Calculated properties

compound  space group  case  functional  remark  elastic constant C44 [GPa]  Poisson's ratio (Hill average)  longitudinal speed of sound in a polycrystal [km/s]  transverse speed of sound in a polycrystal [km/s]  elastic Debye temperature [K]
Mo$_2$Ir$_3$Ni$_3$  P-6m2  -  PET-OMat-S (machine-learned potential)  -  107.2  0.301  5.525  2.945  411.9
CaCu$_2$Al  R-3m  -  MACE-MPA-0 (machine-learned potential)  -  17.73  0.238  4.675  2.740  335.4
Hf3PdCu2Zn3  P-62m  -  MACE-MPA-0 (machine-learned potential)  -  53.23  0.367  3.850  1.767  233.1
Mn$_2$Ni$_3$Zn  P-3m1  -  PET-OMat-S (machine-learned potential)  -  39.51  0.391  5.200  2.201  322.7
Co$_3$Al$_2$  P4/mmm  -  MACE-MPA-0 (machine-learned potential)  -  141.0  0.271  6.995  3.921  575.7
MgCdZn2O4  I-4m2  -  MACE-MPA-0 (machine-learned potential)  -  71.93  0.322  6.051  3.104  464.9
Na$_3$Mg$_4$Y  P4/mmm  -  SevenNet-l3i5 (machine-learned potential)  -  9.33  0.346  3.860  1.872  205.2
Zr$_6$WSb$_2$  P-62m  -  PET-OMat-S (machine-learned potential)  -  58.72  0.325  4.528  2.307  273.6
Cu$_3$Ga  Pm-3m  -  HISS  -  85.23  0.367  4.519  2.069  299.4
AgCu$_2$Cl$_4$  P-42m  -  GFN1-xTB (tight binding)  -  5.41  0.378  2.815  1.246  141.2
Cd2Sn2STe3  P4/mmm  -  PET-OMAD-S (machine-learned potential)  -  13.65  0.307  3.422  1.804  200.1
Cr$_2$CdC  R3m  -  MACE-MPA-0 (machine-learned potential)  -  58.12  0.296  5.976  3.216  459.1
MnCo$_7$  P-6m2  -  SevenNet-l3i5 (machine-learned potential)  -  63.70  0.203  4.824  2.946  443.7
Cr$_4$Mg$_2$CAs  P-3m1  -  r2SCAN meta-GGA  doubtful  21.99  0.341  5.019  2.467  331.0
NiAuSn  I4/mmm  -  MACE-MPA-0 (machine-learned potential)  -  13.21  0.400  3.194  1.306  168.6
Y$_2$ScTiO$_6$  R-3  -  SevenNet-l3i5+D3(BJ) (machine-learned potential)  -  39.24  0.315  6.195  3.217  465.6
WHfSi3C5  P3m1  -  PET-OMat-S (machine-learned potential)  -  50.51  0.306  6.505  3.437  498.1
Hf$_3$Zr$_3$PtSb$_2$  P-62m  -  PET-MAD-S 1.6 (machine-learned potential)  -  64.89  0.295  4.198  2.265  269.8
Fe$_9$Co$_2$Pd  P4/mmm  -  SevenNet-0 (machine-learned potential)  -  69.34  0.432  5.861  2.032  299.9
WRu$_8$  I4/mmm  -  MACE-MPA-0 (machine-learned potential)  -  236.2  0.262  6.716  3.812  520.1
Fe$_4$Co$_3$Ni  I4/mmm  -  MACE-MPA-0 (machine-learned potential)  -  139.6  0.306  6.195  3.277  480.5
CaSnCl$_6$  R-3  -  PET-OMat-S (machine-learned potential)  -  16.57  0.225  3.353  1.997  216.8
IrMn8  I4/mmm  on the lattice of IrNi8  r2SCAN meta-GGA  -  192.7  0.287  6.861  3.747  558.6
NdHgPO  R-3m  -  MACE-MPA-0 (machine-learned potential)  -  18.99  0.357  3.742  1.767  216.7